First-principles data

We ran DFT-r2SCAN on Ga4Al3SbAs6 [R3m, No. 160] ([11-20]–[0001] shear strain: +1.5%) and found that its strain energy is 0.637 meV/atom and its stress in shear is 0.576 GPa.
We ran DFT-PBEsol on In5GaAs2Sb4 [Cm, No. 8] (biaxially strained by -0.5% in the (010) plane) and found that its strain energy is 0.432 meV/atom and its mean biaxial stress (tension positive) is -0.416 GPa.
When LiZn2GaS4 [I-42m, No. 121] (biaxially strained by -2.4% in the (100) plane) is calculated with DFT-PBEsol, the strain energy is 6.273 meV/atom and the mean biaxial stress (tension positive) is -2.025 GPa.
When Pd2AuMg [P42/mmc, No. 131] (uniaxial strain ∥ [110]: +1.5%, transverse dimensions constant) is calculated with EAM (force field), the strain energy is 2.240 meV/atom and the uniaxial stress σ (positive in tension) is 2.751 GPa.